First-principles data

Q: What does PBEsol+U give for SrIrZnO5 (C2/c)?
A: The density of states within about 0.4 eV of the Fermi level is 0.582 states/eV per atom, the spin polarisation near the Fermi level is -6.55 % and the largest spin moment on one atom is 0.839 μB.

Q: What does hybrid DFT (HSE06) give for Pt5AuZn2 (Pbam)?
A: The density of states within about 0.4 eV of the Fermi level is 0.585 states/eV per atom.

Task: estimate the HISS result for a neutral V_N center (site 1 of 2) in Sc5N4 (R-3m) (36-atom cell).
Answer: density of states within about 0.4 eV of the Fermi level 0.310 states/eV per atom

Q: What does DFT (r2SCAN) give for CuAl11 (C2/m)?
A: The density of states within about 0.4 eV of the Fermi level is 0.362 states/eV per atom.

Q: What does AM05 give for a neutral Te_i center in Sc3Sb2Te (P63/mmc) (48-atom cell)?
A: The density of states within about 0.4 eV of the Fermi level is 0.431 states/eV per atom.

Task: estimate the hybrid DFT (HSE06) result for Mg2Pd3Cu3 (Pmmm).
Answer: density of states within about 0.4 eV of the Fermi level 0.184 states/eV per atom

Task: estimate the hybrid DFT (HSE06) result for a neutral Hf vacancy in HfTi3Si4 (Pmc21) (32-atom cell).
Answer: density of states within about 0.4 eV of the Fermi level 0.358 states/eV per atom

Task: estimate the r2SCAN+SOC result for a neutral C_N center (next to 6 Zr) in Zr4NbCN4 (R-3m) (30-atom cell).
Answer: density of states within about 0.4 eV of the Fermi level 0.297 states/eV per atom

Task: estimate the BEEF-vdW result for a neutral Sb vacancy in LaPt5Sb (P-1) (42-atom cell).
Answer: density of states within about 0.4 eV of the Fermi level 0.609 states/eV per atom

Q: What does DFT (r2SCAN) give for Sr3MgAl8 (R3m)?
A: The density of states within about 0.4 eV of the Fermi level is 0.505 states/eV per atom.

Task: estimate the mTASK result for a neutral B_i center in Fe3Co5 (R-3m) (32-atom cell).
Answer: density of states within about 0.4 eV of the Fermi level 0.500 states/eV per atom, spin polarisation near the Fermi level -52.63 %, net spin moment of the cell 74.8 μB and largest spin moment on one atom 3.153 μB

Task: estimate the HSEsol result for a Nb_Hf center in HfPd2Cu (Pmmn) (1 in 8).
Answer: density of states within about 0.4 eV of the Fermi level 0.312 states/eV per atom

Task: estimate the hybrid DFT (HSE06) result for Li substituting for Au (7-fold site) in Au3Sn2Sb2 (C2/m) (1 in 12).
Answer: density of states within about 0.4 eV of the Fermi level 0.354 states/eV per atom

Task: estimate the r2SCAN+rVV10 result for a neutral Hf_Ti center in Hf2TiC3 (P-3m1) (48-atom cell).
Answer: density of states within about 0.4 eV of the Fermi level 0.137 states/eV per atom

Task: estimate the DFT (r2SCAN) result for Hf3TaMn4 (P4/mmm).
Answer: density of states within about 0.4 eV of the Fermi level 0.887 states/eV per atom, spin polarisation near the Fermi level -59.06 % and largest spin moment on one atom 1.678 μB

Q: What does DFT (PBEsol) give for KRb2Pb2Cl8 (P-1) (remark: doubtful: the average over energy may be far from the value at the Fermi level itself, and can even change the other way)?
A: The density of states within about 0.4 eV of the Fermi level is 0.312 states/eV per atom.

Q: What does DFT (r2SCAN) give for a Hg_Ga center in CaZn3Ga (I4mm) (1 in 5)?
A: The density of states within about 0.4 eV of the Fermi level is 0.393 states/eV per atom.

Task: estimate the hybrid DFT (HSE06) result for an In_Si center (9-fold site) in ScRh3Si7 (R-3c) (1 in 28).
Answer: density of states within about 0.4 eV of the Fermi level 0.064 states/eV per atom

Task: estimate the hybrid DFT (HSE06) result for Mg3Y3IrZn2 (P31m).
Answer: density of states within about 0.4 eV of the Fermi level 0.778 states/eV per atom

Task: estimate the DFT (PBEsol) result for an In_Ni center in NiCo2S4 (I41/amd) (1 in 4).
Answer: density of states within about 0.4 eV of the Fermi level 0.505 states/eV per atom

Q: What does DFT (r2SCAN) give for Rh4Ni3Ag (P-4m2)?
A: The density of states within about 0.4 eV of the Fermi level is 1.502 states/eV per atom.

Task: estimate the r2SCAN+rVV10 result for a neutral V_O center in Ti5Si3O (P63/mcm) (36-atom cell).
Answer: density of states within about 0.4 eV of the Fermi level 0.530 states/eV per atom

Task: estimate the r2SCAN+SOC result for a Ti_V center in NiV2S4 (P-1) (1 in 10).
Answer: density of states within about 0.4 eV of the Fermi level 0.676 states/eV per atom

Task: estimate the mBEEF result for CrB-type ZrSi.
Answer: density of states within about 0.4 eV of the Fermi level 0.323 states/eV per atom

Q: What does SG4 give for a Pt_Pd center in RhPd2Cu9 (P4/mmm) (1 in 8)?
A: The density of states within about 0.4 eV of the Fermi level is 0.613 states/eV per atom.

Task: estimate the DFT (r2SCAN) result for AuAl7 (Fm-3m) (remark: doubtful).
Answer: density of states within about 0.4 eV of the Fermi level 0.336 states/eV per atom

Task: estimate the N12 result for a Pd_Co center (site 2 of 2) in Co2NiCuAl4 (Pmm2) (1 in 8).
Answer: density of states within about 0.4 eV of the Fermi level 0.416 states/eV per atom

Task: estimate the DFT-LDA result for Cs2TaBrI5 (I4mm).
Answer: density of states within about 0.4 eV of the Fermi level 0.752 states/eV per atom

Q: What does hybrid DFT (HSE06) give for a neutral V_Al center (9-fold site) in Sc3NiAl5 (P31m) (27-atom cell)?
A: The density of states within about 0.4 eV of the Fermi level is 0.330 states/eV per atom.

Q: What does DFT (PBEsol) give for a neutral V_Rh center (site 3 of 3) in Sr2Rh4PdSb3 (P-4m2) (30-atom cell)?
A: The density of states within about 0.4 eV of the Fermi level is 0.635 states/eV per atom.

Task: estimate the DFT (r2SCAN) result for a Zr_Hf center (11-fold site) in Hf2Ge (P-62m) (1 in 18).
Answer: density of states within about 0.4 eV of the Fermi level 0.462 states/eV per atom

Task: estimate the mTASK result for a neutral V_Pd center (site 4 of 4) in Pd9AuSn2 (P4/mmm) (24-atom cell).
Answer: density of states within about 0.4 eV of the Fermi level 0.632 states/eV per atom